{"formula": "Ba3Zr2TiO9", "sg": "P4/mmm", "xc": "DFT-r2SCAN", "formation energy [eV per atom]": -3.57}
{"formula": "tetragonal WTaGeSi3", "sg": "P4mm", "xc": "LDA+SOC", "remark": "doubtful: it includes the strain energy of another functional's geometry", "formation energy [eV per atom]": -0.35}
{"formula": "Al4C2Ge", "sg": "R3m", "case": "at 8 GPa", "xc": "DFT (LDA)", "V/N [A^3/atom]": 13.0}
{"formula": "trigonal PbSn2SSe2", "sg": "P3m1", "xc": "PET-OMAD-S (machine-learned potential)", "V/N [A^3/atom]": 26.1}
{"formula": "hexagonal TaNbC2", "sg": "P-6m2", "xc": "DFT-PBEsol", "near-Fermi-level density of states (DOS, window half-width ≈ 0.2 eV) [states/eV per atom]": 0.437, "Fermi velocity averaged over the Fermi surface [10⁵ m/s]": 6.072}
{"formula": "trigonal MgCd3Zn2S6", "sg": "P3m1", "xc": "PET-OMat-S+D3(BJ) (machine-learned potential)", "incompressibility [GPa]": 63}
{"formula": "monoclinic Sr3V2AlO9", "sg": "Cm", "xc": "PBE+U", "formation energy [eV per atom]": -3.04}
{"formula": "trigonal TaSi5C5Sn", "sg": "P3m1", "xc": "DFT (LDA)", "remark": "doubtful: it includes the strain energy of another functional's geometry", "formation energy [eV per atom]": 0.19}
{"formula": "layered Li2MnO3", "sg": "C2/m", "xc": "vdW-DF", "net magnetization [μB/atom]": 0.00}
{"formula": "hexagonal B4N3P", "sg": "P-6m2", "xc": "DFT-r2SCAN", "calculated min. direct gap [eV]": 0.145}
{"formula": "orthorhombic Ga4P2AsSb", "sg": "Pmm2", "xc": "GFN1-xTB (tight binding)", "incompressibility [GPa]": 63}
{"formula": "trigonal In3As2Sb", "sg": "P3m1", "case": "under +2.4% shear between [1-100] and [0001]", "xc": "PET-OMat-S (machine-learned potential)", "strain energy [meV per atom]": 1.077, "σ_shear [GPa]": 0.444}
{"formula": "tetragonal Zn3SeTe2", "sg": "I-4m2", "xc": "DFT-PBE", "hole eff. mass (directional harmonic avg.) [m_e]": 0.197}
{"formula": "orthorhombic Ge2InNbO6", "sg": "Amm2", "xc": "DFT-PBE", "formation energy [eV per atom]": -1.73}
{"formula": "trigonal PbHg2SSe2", "sg": "P-3m1", "xc": "PET-OMAD-S (machine-learned potential)", "formation energy [eV per atom]": -0.22}
{"formula": "tetragonal LaNi2Sn2", "sg": "I4/mmm", "case": "pressurized to 4 GPa", "xc": "MS2", "near-Fermi-level density of states (DOS, window half-width ≈ 0.2 eV) [states/eV per atom]": 0.748}
{"formula": "tetragonal FeCo2Pd", "sg": "P4mm", "xc": "EAM (force field)", "C44 [GPa]": 98.44, "νH": 0.365, "longitudinal acoustic velocity (polycrystalline average) [km/s]": 5.045, "transverse wave speed cT in a polycrystalline solid [km/s]": 2.326, "elastic Debye temperature θD [K]": 338.2}
{"formula": "trigonal CdZnTe2", "sg": "P3m1", "xc": "Stillinger-Weber (force field)", "remark": "without LO-TO splitting", "ω_max(Γ) [cm⁻¹]": 265}
{"formula": "monoclinic Na2Ti3VO9", "sg": "C2/m", "xc": "DFT-r2SCAN", "net magnetization [μB/atom]": 0.07}
{"formula": "trigonal In3P2As", "sg": "P3m1", "xc": "revTPSS", "calculated bandgap energy [eV]": 0.28}
{"formula": "hexagonal Zr3Si3N8", "sg": "P-6", "xc": "MACE-MPA-0+D3(BJ) (machine-learned potential)", "formation energy [eV per atom]": -1.18}
{"formula": "rhombohedral Ti2Mo2C3", "sg": "R3m", "case": "(0001) in-plane biaxial strain of +1%", "xc": "PET-OMat-S (machine-learned potential)", "strain energy [meV per atom]": 3.373, "average in-plane stress (σxx + σyy)/2 (tensile > 0) [GPa]": 4.340}
{"formula": "LiNbO3-type ZnTiO3", "case": "uniaxially strained by +1.5% along [1-100]", "xc": "DFT-PBE", "avg. transverse strain εT [%]": -0.495}
{"formula": "Ge2PtS4Se2", "sg": "P-3m1", "xc": "r2SCAN+rVV10", "remark": "doubtful: it includes the strain energy of another functional's geometry", "formation energy [eV per atom]": -0.32}